Computed values

BaHgO₂ (space group R3̄m), neutral point defect Hg_Ba, 28-atom supercell / DFT (r2SCAN) / calculated widest gap near the Fermi level: 2.151 eV / calculated gap between filled and empty levels: 2.151 eV
Ge₃Si₃N₈ (space group P6̄), neutral point defect Vac_Ge, 28-atom supercell / mBJ (remark: doubtful) / calculated widest gap near the Fermi level: 1.885 eV
CuPt-ordered GaAlAs₂, point defect S_As (next to 3 Al and 1 Ga), site fraction 1/14 / DFT (r2SCAN) / calculated widest gap near the Fermi level: 1.119 eV / calculated gap between filled and empty levels: 0.000 eV
A-La₂O₃, point defect F_O (6-fold site), +1% (0001) epitaxial strain, dopant fraction 1/18 / DFT (PBE) / calculated widest gap near the Fermi level: 3.472 eV / calculated gap between filled and empty levels: 0.000 eV [observed: undoped La2O3 (P-3m1): band gap 6.0 eV (indirect, approximate)]
Rb2S (space group Pnma) / HSE06@PBE / calculated widest gap near the Fermi level: 3.112 eV / calculated gap between filled and empty levels: 3.112 eV
HgZn₇S₆Se₂ (space group Cm), neutral point defect Zn_S (site 5 of 6), 32-atom supercell / PBE0+D4 / calculated widest gap near the Fermi level: 1.388 eV / calculated gap between filled and empty levels: 0.648 eV
Mg₃ZnO₄ (space group R3̄m), neutral point defect Vac_O (next to 3 Mg and 3 Zn), 32-atom supercell / DFT (PBE) / calculated widest gap near the Fermi level: 1.980 eV / calculated gap between filled and empty levels: 1.980 eV
KLaTi₂O₆ (space group P4/mmm) / DFT (r2SCAN) / calculated widest gap near the Fermi level: 2.342 eV / calculated gap between filled and empty levels: 2.342 eV